Compound & System & Functional & Remark & Absolute IR intensity A per cell (E-field perpendicular to the surface) [km/mol] \\
\hline
OH-terminated α-cristobalite SiO$_2$(101) with 4.9 single Si-OH groups per nm² & band of the antisymmetric Hf-Cl stretch of Cl bonded to Hf (one mode per cell) at the reacting site after the step Sn-O-H* + HfCl4 → Sn-O-HfCl3* + HCl (earlier: SnCl4 binds at O-H and loses Cl as HCl, then H2O replaces the grafted group's Cl with OH, releasing HCl (three times)), lateral cell size 1.6 nm² & rev-vdW-DF2 & not checked against measurements; the product may have lower forms; less sure, as it couples to atoms that were held & 0.3 \\